We ran scalar-relativistic r2SCAN on a single gas-phase pair of neutral Lu and Pb atoms (lowest electronic state found, spin-unrestricted) and found that its 2M_S at R = 1.6 Å is 1, its 2M_S at R = 1.8 Å is 1, its 2M_S at R = 2 Å is 1, its 2M_S at R = 2.2 Å is 1, its 2M_S at R = 2.4 Å is 1 and its 2M_S at R = 2.6 Å is 3.

When an isolated pair of neutral Ta and Hg atoms (lowest electronic state found, spin-unrestricted) is calculated with scalar-relativistic CCSD(T) (remark: less sure, as one determinant describes the pair poorly; unlike r2SCAN's), the 2M_S at R = 2 Å is 3.